[r²SCAN] Hf-Ga compound Hf₂Ga (I4/mcm): interband imaginary permittivity ε″ at 3 eV = 15, interband imaginary permittivity ε″ at 5 eV = 7.4
[r²SCAN+rVV10] La₅CTe₄ (I4): interband imaginary permittivity ε″ at 0.5 eV = 19, interband imaginary permittivity ε″ at 0.75 eV = 7.4, interband imaginary permittivity ε″ at 1 eV = 4.1, interband imaginary permittivity ε″ at 1.25 eV = 2.9, interband imaginary permittivity ε″ at 1.5 eV = 2.1, interband imaginary permittivity ε″ at 2 eV = 4.1
[r²SCAN] Mg₂Ir₅InB₂ (magnesium iridium indium boride) (P4/mbm): interband imaginary permittivity ε″ at 0.5 eV = 37, interband imaginary permittivity ε″ at 0.75 eV = 34, interband imaginary permittivity ε″ at 1 eV = 20, interband imaginary permittivity ε″ at 1.25 eV = 13, interband imaginary permittivity ε″ at 1.5 eV = 13, interband imaginary permittivity ε″ at 2 eV = 16
[r²SCAN] Ca-Mg-Ag-Zn compound CaMgAg₄Zn₂ (R3̄m): interband imaginary permittivity ε″ at 3 eV = 8.0, interband imaginary permittivity ε″ at 5 eV = 3.6
[r²SCAN] Ca-Pd-Au compound Ca₈Pd₃Au₂ (Cmmm): interband imaginary permittivity ε″ at 0.5 eV = 50, interband imaginary permittivity ε″ at 0.75 eV = 45, interband imaginary permittivity ε″ at 1 eV = 36, interband imaginary permittivity ε″ at 1.25 eV = 30, interband imaginary permittivity ε″ at 1.5 eV = 23, interband imaginary permittivity ε″ at 2 eV = 9.7
[r²SCAN] Mg-Pt-Ga compound MgPtGa₅ (P4/mmm): interband imaginary permittivity ε″ at 3 eV = 13, interband imaginary permittivity ε″ at 5 eV = 5.8
[r²SCAN] Ba2Sc2Sn2O (I4/mmm): interband imaginary permittivity ε″ at 0.5 eV = 15, interband imaginary permittivity ε″ at 0.75 eV = 19, interband imaginary permittivity ε″ at 1 eV = 15, interband imaginary permittivity ε″ at 1.25 eV = 13, interband imaginary permittivity ε″ at 1.5 eV = 15, interband imaginary permittivity ε″ at 2 eV = 9.5
[r²SCAN] Zr-Co-Rh compound Zr₄Co₃Rh (R3̄m): interband imaginary permittivity ε″ at 0.5 eV = 56, interband imaginary permittivity ε″ at 0.75 eV = 30, interband imaginary permittivity ε″ at 1 eV = 24, interband imaginary permittivity ε″ at 1.25 eV = 17, interband imaginary permittivity ε″ at 1.5 eV = 15, interband imaginary permittivity ε″ at 2 eV = 18
[r²SCAN] Pd2Se3 (R-3c): interband imaginary permittivity ε″ at 3 eV = 9.1, interband imaginary permittivity ε″ at 5 eV = 2.8
[r²SCAN] Y-Sc-Ir compound YSc₂Ir₃ (P4/mmm): interband imaginary permittivity ε″ at 3 eV = 7.2, interband imaginary permittivity ε″ at 5 eV = 15
[r²SCAN] Sc₂ZrN₃ (scandium zirconium nitride) (P3̄m1): interband imaginary permittivity ε″ at 3 eV = 3.0, interband imaginary permittivity ε″ at 5 eV = 6.2
[r²SCAN] La2YMgC (P4/mmm): interband imaginary permittivity ε″ at 3 eV = 6.5, interband imaginary permittivity ε″ at 5 eV = 4.8